DFT results

Within r2SCAN+rVV10, the (100) surface of Hf2Ni2Sn [P42/mnm] (10.5 Å film) (remark: doubtful: it includes the strain energy of another functional's geometry) is found to have a surface energy of 2.3 J/m².

An atomically thin sheet of GaSF [Pnnm] (thickness 1 layer) was studied in LDA, where its calculated smallest direct gap equals 3.702 eV.